Compound	Space group	Method	Energy of formation [eV/atom]
Bi$_5$SbSe$_4$Te$_5$	No. 156	optB88-vdW	-0.3